Relaxed structures from a DFT study of interstitial Li at the perfect screw dislocation in InP (F-43m)

They can include metastable forms and reference structures, such as a clean host or a free molecule. Learned potentials proposed many of the starting structures, and made any amorphous part.

The defect in the dipole's cell (In288LiP288, charge +2), relaxed in r2SCAN:
577
Lattice="22.1075 -20.4519 2.0873 21.4886 20.4519 -2.0897 0 0 16.707" pbc="T T T"
In 31.323 10.646 -1.027
P 14.401 9.719 -0.797
P 28.897 9.849 -0.801
In 14.392 7.163 -0.703
P 26.487 6.438 -0.606
P 21.649 9.807 -0.572
In 16.807 10.589 -0.637
In 24.056 10.682 -0.615
P 16.807 13.146 -0.605
In 26.462 14.112 -0.643
P 19.251 6.375 -0.544
In 21.655 7.251 -0.523
P 24.051 13.239 -0.543
In 19.21 14.022 -0.512
In 19.277 3.824 -0.381
P 19.19 16.576 -0.348
In 21.588 17.463 -0.329
In 17.098 0.405 -0.043
In 42.38 0.42 0.023
P 21.501 20.009 -0.027
In 6.025 0.5 0.103
P 26.753 -3.799 0.42
In 14.697 -3.074 0.414
In 31.337 0.49 0.408
P 5.919 3.039 0.416
In 37.415 3.756 0.444
In 29.16 -2.919 0.516
P 35.005 2.84 0.62
P 12.346 -4.045 0.737
In 8.328 3.85 0.68
In 12.285 -6.563 0.818
P 8.33 6.418 0.786
P 31.634 -7.216 0.864
In 32.556 7.225 0.909
P 10.751 9.778 1.021
P 32.55 9.785 1.023
In 10.748 7.211 1.134
P 9.838 -7.248 1.18
In 34.033 -6.377 1.235
P 30.124 6.457 1.228
P 33.998 -3.778 1.331
In 30.111 3.919 1.272
In 13.175 10.583 1.25
In 27.692 10.705 1.319
P 13.23 2.89 1.381
P 15.617 6.336 1.42
P 27.697 13.267 1.409
P 11.151 -0.612 1.521
In 18.025 7.202 1.53
In 25.276 7.288 1.489
P 18.02 9.76 1.466
P 25.279 9.844 1.46
In 20.427 10.633 1.519
In 15.585 13.997 1.468
P 4.945 -3.781 1.64
In 36.44 -3.034 1.634
In 7.343 -2.874 1.56
P 27.729 3.012 1.622
In 15.627 3.778 1.585
P 22.873 6.408 1.571
P 20.419 13.189 1.575
In 22.824 14.065 1.564
P 20.492 2.966 1.738
In 22.887 3.854 1.731
P 22.793 16.618 1.743
P 36.265 -0.486 1.975
In 13.459 0.382 2.005
In 27.707 0.455 1.967
P 18.198 -0.468 2.114
P 25.34 -0.42 2.067
In 20.585 0.422 2.066
In 38.705 0.388 2.086
In 2.389 0.458 2.079
P 7.239 -0.353 2.171
P 20.81 -17.485 2.404
In 23.211 -16.597 2.412
P 23.099 -3.838 2.396
In 18.279 -3.017 2.389
P 15.882 -3.894 2.527
In 25.497 -2.958 2.455
P 38.65 2.925 2.498
In 4.72 3.879 2.522
P 23.184 -14.042 2.567
In 18.331 -13.259 2.605
In 25.591 -13.174 2.647
In 20.735 -9.825 2.617
P 20.726 -7.266 2.562
In 23.131 -6.394 2.573
P 15.919 -14.134 2.709
P 18.326 -10.699 2.669
P 25.59 -10.612 2.676
P 28.005 -7.178 2.728
In 15.891 -6.45 2.667
P 30.459 -3.754 2.715
In 11.038 -3.017 2.696
In 27.998 -9.741 2.819
P 9.553 3.128 2.84
In 33.801 3.781 2.822
In 13.486 -9.859 2.883
P 13.487 -7.305 2.92
In 30.426 -6.335 2.911
P 33.785 6.345 2.945
In 9.485 0.592 3.087
In 31.332 10.67 3.149
P 35.288 -7.31 3.299
In 8.628 -6.329 3.313
In 31.252 0.628 3.33
P 11.984 6.348 3.273
P 31.35 3.152 3.37
In 11.988 3.776 3.395
In 28.909 7.284 3.36
P 14.383 9.76 3.385
P 28.911 9.843 3.377
P 8.664 -3.755 3.512
In 32.839 -3.047 3.523
In 14.394 7.196 3.476
In 16.798 10.604 3.539
In 26.46 14.1 3.528
P 19.243 6.357 3.634
P 26.498 6.439 3.566
P 21.647 9.795 3.605
In 24.054 10.671 3.562
P 16.792 13.164 3.571
P 24.051 13.228 3.631
P 37.683 -3.897 3.696
P 16.853 2.918 3.721
In 26.512 3.887 3.7
In 21.648 7.238 3.653
In 19.2 14.033 3.667
In 40.084 -3.018 3.835
In 3.705 -2.948 3.774
P 24.116 3.005 3.828
In 19.259 3.8 3.8
P 19.169 16.59 3.834
In 21.571 17.473 3.855
P 40.004 -0.468 4.11
P 29.004 -0.369 4.073
In 16.895 0.382 4.142
In 24.18 0.461 4.142
P 3.537 -0.414 4.161
P 21.808 -0.443 4.162
In 35.286 0.394 4.217
In 42.396 0.422 4.16
In 5.908 0.459 4.244
P 21.465 20.02 4.163
P 14.458 -0.486 4.251
P 24.428 -17.449 4.482
In 19.574 -16.647 4.512
P 19.497 -3.873 4.485
In 21.892 -2.99 4.466
In 19.518 -6.427 4.648
P 26.74 -3.785 4.59
In 14.633 -3.032 4.59
P 5.944 3.021 4.596
In 37.44 3.786 4.641
P 19.553 -14.09 4.678
P 26.803 -14.018 4.741
In 21.962 -13.211 4.66
P 21.956 -10.652 4.708
P 17.116 -7.3 4.74
P 24.359 -7.219 4.68
In 29.14 -2.899 4.678
P 32.988 -0.635 4.712
In 14.716 -13.277 4.833
In 17.12 -9.856 4.772
In 24.365 -9.781 4.75
In 26.768 -6.348 4.783
P 35.038 2.896 4.835
In 29.211 -13.169 4.928
P 14.715 -10.725 4.927
P 29.209 -10.612 4.923
P 12.193 -3.777 4.886
In 8.326 3.967 4.902
P 31.636 -7.249 5.042
In 12.231 -6.37 4.986
P 8.316 6.5 4.976
In 32.552 7.223 5.081
In 31.63 -9.811 5.156
P 10.752 9.793 5.202
P 32.549 9.784 5.194
In 10.755 7.229 5.309
P 9.833 -7.216 5.361
In 34.086 -6.575 5.403
P 30.129 6.439 5.43
P 34.15 -4.054 5.485
In 30.108 3.887 5.53
In 13.174 10.59 5.468
In 27.685 10.697 5.487
P 13.212 2.828 5.591
P 15.608 6.314 5.59
P 18.018 9.755 5.634
P 25.276 9.833 5.636
P 27.68 13.253 5.587
In 7.366 -2.921 5.71
P 22.873 6.406 5.746
In 18.016 7.194 5.703
In 25.278 7.276 5.663
In 20.426 10.632 5.691
P 20.424 13.191 5.743
In 15.584 13.988 5.665
In 22.831 14.07 5.735
P 4.953 -3.799 5.81
In 36.504 -3.079 5.81
P 27.714 3.042 5.807
In 15.611 3.749 5.77
P 20.5 2.965 5.911
In 22.897 3.853 5.902
P 22.807 16.627 5.908
In 9.46 0.555 6.041
In 27.784 0.506 6.132
P 18.202 -0.478 6.211
P 36.578 -0.535 6.176
P 25.403 -0.401 6.248
In 20.585 0.419 6.207
P 7.121 -0.414 6.296
In 38.912 0.403 6.267
In 2.371 0.458 6.292
In 13.352 0.345 6.437
In 18.267 -3.022 6.548
P 20.805 -17.486 6.573
In 23.206 -16.604 6.581
P 23.114 -3.827 6.583
In 25.513 -2.941 6.641
P 23.184 -14.048 6.74
P 20.733 -7.257 6.746
P 15.872 -3.906 6.659
P 38.689 2.928 6.674
In 4.715 3.878 6.673
In 18.341 -13.244 6.785
In 25.591 -13.176 6.824
In 20.741 -9.816 6.798
In 15.89 -6.461 6.826
In 23.139 -6.385 6.754
P 15.931 -14.111 6.9
P 18.333 -10.686 6.854
P 25.583 -10.618 6.851
P 27.988 -7.205 6.897
P 30.41 -3.802 6.859
In 13.483 -9.859 7.019
In 27.995 -9.766 6.99
P 13.478 -7.303 7.017
P 32.984 -0.639 6.957
P 9.542 2.989 6.968
In 33.762 3.791 7.018
In 30.403 -6.367 7.076
In 11.042 -3.127 7.128
P 33.772 6.353 7.127
In 31.323 10.649 7.326
P 11.97 6.34 7.444
In 8.607 -6.351 7.503
In 32.84 -3.158 7.451
In 11.939 3.775 7.546
In 28.893 7.304 7.529
P 35.279 -7.305 7.559
P 11.149 -0.611 7.61
P 31.345 3.028 7.589
P 14.401 9.718 7.559
P 28.898 9.852 7.553
P 8.613 -3.793 7.726
P 26.494 6.434 7.748
In 14.392 7.162 7.651
In 16.807 10.589 7.716
In 24.059 10.68 7.735
P 16.807 13.146 7.749
In 26.463 14.11 7.707
P 19.252 6.376 7.809
In 21.657 7.25 7.828
P 21.65 9.807 7.78
P 24.053 13.238 7.809
In 19.21 14.022 7.841
P 37.673 -3.908 7.919
In 3.721 -2.935 7.941
P 16.885 2.933 7.9
In 26.507 3.882 7.906
In 40.07 -3.024 8.033
P 24.11 3.004 8.01
In 19.279 3.824 7.971
P 19.189 16.576 8.006
In 21.587 17.463 8.025
In 35.183 0.355 8.143
P 3.624 -0.395 8.336
P 21.786 -0.432 8.337
P 28.894 -0.419 8.296
In 17.099 0.406 8.31
In 24.18 0.458 8.307
In 31.215 0.573 8.343
P 21.5 20.009 8.329
P 14.77 -0.532 8.4
P 39.997 -0.48 8.372
In 42.38 0.42 8.378
In 6.024 0.5 8.457
In 21.879 -2.98 8.638
P 24.419 -17.445 8.659
In 19.597 -16.63 8.693
P 19.479 -3.862 8.658
In 21.971 -13.207 8.835
In 19.508 -6.419 8.825
P 26.749 -3.8 8.771
In 14.698 -3.073 8.767
P 5.919 3.039 8.77
In 37.419 3.753 8.8
P 19.565 -14.079 8.855
P 26.806 -14.015 8.919
P 21.961 -10.65 8.885
In 24.369 -9.781 8.929
P 17.1 -7.287 8.919
P 24.361 -7.223 8.859
In 29.161 -2.935 8.873
In 14.703 -13.253 9.013
In 17.108 -9.847 8.951
In 26.769 -6.358 8.958
P 35.012 2.831 8.979
In 8.327 3.85 9.033
In 29.209 -13.145 9.138
P 14.691 -10.691 9.104
P 29.214 -10.589 9.112
P 12.347 -4.044 9.091
P 8.33 6.418 9.139
P 31.631 -7.215 9.22
In 12.286 -6.561 9.171
In 31.641 -9.787 9.34
In 32.56 7.238 9.267
P 10.751 9.778 9.375
P 32.554 9.796 9.378
P 9.839 -7.246 9.533
In 10.748 7.211 9.487
In 34.033 -6.381 9.591
P 30.123 6.496 9.599
In 13.175 10.583 9.605
P 33.997 -3.784 9.689
P 13.23 2.891 9.733
In 30.13 3.968 9.689
In 27.692 10.709 9.671
P 15.617 6.337 9.774
In 25.277 7.29 9.838
P 18.021 9.76 9.819
P 25.28 9.846 9.812
P 27.697 13.27 9.762
In 15.585 13.997 9.823
In 7.343 -2.875 9.912
P 11.15 -0.611 9.873
In 15.626 3.778 9.937
P 22.874 6.41 9.923
In 18.025 7.202 9.881
In 20.428 10.633 9.871
P 20.42 13.189 9.927
In 22.825 14.065 9.916
P 4.945 -3.783 9.992
In 36.438 -3.036 9.99
P 27.746 3.036 9.99
P 20.493 2.967 10.09
In 22.888 3.855 10.08
P 22.793 16.618 10.096
P 36.26 -0.489 10.332
P 25.376 -0.408 10.438
In 13.458 0.383 10.357
In 20.589 0.423 10.417
In 38.702 0.386 10.441
In 2.388 0.458 10.434
In 27.745 0.489 10.385
P 18.201 -0.466 10.467
P 7.239 -0.353 10.524
P 23.108 -3.831 10.75
In 18.281 -3.015 10.743
P 20.81 -17.484 10.757
In 23.211 -16.596 10.766
In 25.507 -2.95 10.813
P 23.184 -14.042 10.92
P 20.73 -7.263 10.916
In 23.135 -6.388 10.927
P 15.884 -3.891 10.881
P 38.654 2.924 10.854
In 4.72 3.879 10.875
In 18.333 -13.258 10.959
In 25.591 -13.173 11.001
P 18.329 -10.698 11.023
P 25.59 -10.611 11.029
In 20.737 -9.823 10.971
In 15.894 -6.446 11.021
In 11.038 -3.016 11.05
P 15.921 -14.136 11.061
P 28.003 -7.177 11.08
P 30.45 -3.75 11.074
In 13.49 -9.853 11.237
In 27.998 -9.739 11.172
P 9.553 3.128 11.194
In 33.787 3.777 11.179
P 13.49 -7.3 11.274
In 30.422 -6.332 11.267
In 31.371 0.545 11.265
P 33.786 6.342 11.297
In 9.485 0.592 11.44
In 31.333 10.675 11.503
P 11.985 6.348 11.626
P 35.288 -7.31 11.656
In 8.628 -6.327 11.666
P 31.355 3.08 11.741
In 11.989 3.776 11.748
In 28.899 7.308 11.72
P 14.384 9.76 11.739
P 28.908 9.861 11.738
In 14.394 7.196 11.83
P 8.664 -3.754 11.866
In 32.83 -3.04 11.87
P 26.494 6.45 11.923
In 16.8 10.604 11.892
In 24.054 10.672 11.913
P 16.793 13.163 11.925
In 26.46 14.101 11.881
P 19.242 6.358 11.987
In 21.647 7.24 12.004
P 21.647 9.796 11.957
P 24.051 13.229 11.984
In 19.201 14.032 12.02
P 37.682 -3.897 12.051
In 3.706 -2.949 12.126
P 16.852 2.919 12.073
In 26.502 3.899 12.053
In 40.083 -3.018 12.189
P 24.111 3.01 12.183
In 19.257 3.801 12.15
P 19.17 16.589 12.187
In 21.572 17.473 12.208
P 40 -0.468 12.466
P 3.537 -0.414 12.514
P 21.809 -0.441 12.516
P 29.126 -0.31 12.481
In 16.892 0.382 12.492
In 42.393 0.421 12.515
In 24.178 0.466 12.491
P 21.466 20.019 12.516
P 14.456 -0.486 12.603
In 35.277 0.393 12.575
In 5.908 0.459 12.598
P 24.428 -17.448 12.835
P 19.499 -3.872 12.839
In 21.895 -2.989 12.819
In 19.576 -16.647 12.867
P 26.754 -3.772 12.946
In 14.633 -3.032 12.943
P 5.944 3.021 12.949
P 19.555 -14.089 13.032
In 21.963 -13.209 13.014
P 24.365 -7.212 13.034
In 19.52 -6.427 13.002
In 29.15 -2.861 13.04
P 32.957 -0.613 13.044
In 37.44 3.785 12.994
P 26.804 -14.017 13.094
P 21.958 -10.649 13.062
In 17.121 -9.856 13.125
In 24.368 -9.776 13.104
P 17.117 -7.3 13.093
In 26.775 -6.338 13.136
In 14.717 -13.28 13.185
P 12.193 -3.775 13.24
P 35.038 2.895 13.187
In 29.211 -13.168 13.282
P 14.716 -10.727 13.28
P 29.21 -10.611 13.276
In 12.232 -6.367 13.34
In 8.326 3.967 13.255
P 8.317 6.5 13.329
P 31.636 -7.247 13.395
In 32.561 7.223 13.433
In 31.63 -9.809 13.51
P 32.549 9.783 13.547
P 10.753 9.793 13.555
P 9.833 -7.211 13.715
In 10.755 7.229 13.662
In 34.084 -6.567 13.755
P 34.144 -4.043 13.834
P 30.13 6.45 13.782
In 13.174 10.593 13.82
In 27.68 10.705 13.847
P 13.212 2.828 13.944
In 30.095 3.912 13.867
P 15.609 6.314 13.944
P 27.678 13.259 13.944
In 25.271 7.283 14.019
P 18.019 9.755 13.988
P 25.272 9.838 13.992
In 20.427 10.632 14.045
In 15.585 13.989 14.017
In 7.367 -2.921 14.064
In 15.611 3.749 14.123
P 22.868 6.409 14.1
In 18.016 7.194 14.056
P 20.424 13.191 14.097
In 22.831 14.07 14.089
P 4.954 -3.797 14.163
In 36.5 -3.077 14.164
Li 30.962 0.783 14.193
P 27.702 3.051 14.161
P 20.493 2.966 14.262
In 22.888 3.856 14.253
P 22.808 16.626 14.262
In 9.461 0.555 14.394
P 36.566 -0.534 14.535
In 27.751 0.51 14.504
P 18.195 -0.479 14.562
P 7.122 -0.414 14.649
P 25.39 -0.408 14.603
In 20.575 0.42 14.554
In 38.903 0.403 14.622
In 2.372 0.457 14.645
In 13.352 0.345 14.79
P 20.805 -17.487 14.928
In 23.206 -16.604 14.935
P 23.114 -3.827 14.937
In 18.266 -3.024 14.9
P 15.871 -3.908 15.012
In 25.515 -2.951 14.997
P 38.688 2.928 15.029
In 4.715 3.878 15.026
P 23.184 -14.048 15.094
In 18.34 -13.244 15.139
P 20.734 -7.258 15.1
In 23.141 -6.386 15.108
In 25.591 -13.175 15.178
P 18.333 -10.687 15.208
P 25.584 -10.617 15.204
In 20.742 -9.817 15.152
In 15.889 -6.462 15.179
P 30.409 -3.801 15.214
P 15.931 -14.113 15.254
In 27.996 -9.765 15.343
P 27.989 -7.204 15.251
P 32.953 -0.617 15.329
P 9.543 2.99 15.322
In 13.483 -9.861 15.372
P 13.477 -7.305 15.37
In 30.404 -6.365 15.429
In 33.732 3.768 15.362
In 11.042 -3.126 15.482
P 33.764 6.334 15.478
In 32.836 -3.147 15.8
P 11.97 6.34 15.797
P 35.278 -7.3 15.909
In 8.606 -6.349 15.858
P 31.335 2.892 15.89
In 11.94 3.775 15.9
In 28.889 7.302 15.887
P 11.149 -0.611 15.965
P 8.613 -3.791 16.08
P 37.673 -3.907 16.271
In 3.721 -2.935 16.294
P 16.884 2.933 16.254
In 26.49 3.887 16.26
In 40.071 -3.024 16.385
P 24.097 3.004 16.36
In 35.174 0.362 16.503
P 28.967 -0.398 16.631
P 39.997 -0.48 16.723
P 3.624 -0.395 16.689
P 21.766 -0.436 16.685
In 24.153 0.458 16.655
P 14.768 -0.533 16.754
P 24.419 -17.445 17.013
In 19.596 -16.631 17.047
P 19.475 -3.865 17.011
In 21.874 -2.984 16.991
P 19.565 -14.079 17.208
In 21.971 -13.208 17.189
P 21.962 -10.651 17.238
P 24.363 -7.222 17.213
In 19.505 -6.423 17.178
P 26.807 -14.015 17.272
In 17.104 -9.852 17.304
In 24.37 -9.781 17.283
P 17.097 -7.292 17.273
In 26.773 -6.358 17.313
In 14.696 -13.264 17.366
In 29.209 -13.145 17.492
P 14.686 -10.7 17.457
P 29.215 -10.589 17.465
In 31.642 -9.788 17.692
